First-principles data

- free-standing slab model of the anatase (I41/amd) TiO2 (101) surface containing 6 cation layers, (2×1) surface supercell, unpassivated, 2 La_Ti + 1 V_O per 39 Å², dopants in the top cation layer: one-shot HSE06 on r2SCAN+rVV10 orbitals and geometries (remark: the same calculation in r2SCAN+rVV10 missed its lab check) E_seg vs. slab center (negative favors segregation) 0.013 eV per La